Computed values

transition-state theory on rev-vdW-DF2//r²SCAN+rVV10 run on clean (110) surface of molybdenum, reaction MoO2Cl2 → MoO2Cl* + Cl* at a full inhibitor layer of methoxytrimethylsilane (bound by SiMe3(OMe) → SiC4H11O* + ½ H2; 2.6 per nm²), less one molecule per cell,, A = 1.54 nm², P = 10 Pa (remark: not checked against measurements; the product can fall back, so it assumes a further step that takes 1 s; with estimated vibrations) finished: log10 of the net rate per site in s⁻¹, ignoring competing reactions (250 °C) = -0.3, log10 of the net rate per site in s⁻¹, ignoring competing reactions (400 °C) = -0.2, log10 of the net rate per site in s⁻¹, ignoring competing reactions (550 °C) = -0.2
transition-state theory on optB88-vdW//r²SCAN+rVV10 run on clean (110) surface of tungsten, reaction [CHO2]* + HfCl4 → Cl* + [CHO2]HfCl3* at a full inhibitor layer of HCOOH (bound by HCOOH → CHO2* + ½ H2; 7.4 per nm²), A = 1.48 nm², P = 10 Pa (remark: not checked against measurements; from a constrained structure, not a true saddle; the product can fall back, so it assumes a further step that takes 1 s; with estimated vibrations) finished: log10 of the net rate per site in s⁻¹, ignoring competing reactions (150 °C) = -22.4, log10 of the net rate per site in s⁻¹, ignoring competing reactions (250 °C) = -18.2, log10 of the net rate per site in s⁻¹, ignoring competing reactions (350 °C) = -17.0
transition-state theory on ωB97M-V//r²SCAN+rVV10 run on amorphous TiO2 with 4.1 OH per nm², reaction O-H* + MoO2Br2 → O-MoOBr2(OH)*, 1.46 nm² cell, gas at 10 Pa (remark: r2SCAN+rVV10 missed its lab check on sticking probabilities; a higher saddle may lie on the way; an unconfirmed saddle; from a constrained structure, not a true saddle; one patch of a glass that a learned potential made; the product can fall back, so it assumes a further step that takes 1 s; with estimated vibrations) finished: log10 of the net rate per site in s⁻¹, ignoring competing reactions (150 °C) = -1.2, log10 of the net rate per site in s⁻¹, ignoring competing reactions (250 °C) = -3.1, log10 of the net rate per site in s⁻¹, ignoring competing reactions (350 °C) = -4.9, log10 of the net rate per site in s⁻¹, ignoring competing reactions (450 °C) = -6.2
transition-state theory on ωB97M-V//r²SCAN+rVV10 run on amorphous HfO2 with 6.7 OH per nm², reaction O-H* + Hf(NMe2)4 → O-Hf(NMe2)3* + HNMe2 (Hf(NMe2)4 = tetrakis(dimethylamido)hafnium) at a full inhibitor layer of pivalic acid (bound by tBuCOOH + OH* → C5H9O2* + H2O; 3.3 per nm²), 1.19 nm² cell, gas at 10 Pa (remark: not checked against measurements; a surface atom is drawn up, over an unknown barrier; an unconfirmed saddle; one patch of a glass that a learned potential made; with estimated vibrations) finished: log10 of the net rate per site in s⁻¹, ignoring competing reactions (150 °C) = -29.0, log10 of the net rate per site in s⁻¹, ignoring competing reactions (250 °C) = -24.5, log10 of the net rate per site in s⁻¹, ignoring competing reactions (350 °C) = -21.4